Q: What does r²SCAN+rVV10 give for a neutral Si atom on Al's site in clean AlSb(110) (1.61 nm² cell) (remark: this method missed its lab check)?
A: The ΔE_seg(L6→L1, the top layer), negative for favourable segregation is -0.75 eV, the E_seg(6→2), negative = favourable is -0.36 eV, the segregation energy, 6th atomic layer → 3rd atomic layer (negative = favourable) is -0.34 eV and the segregation energy from the sixth to the fourth atomic layer, negative if favourable is -0.18 eV.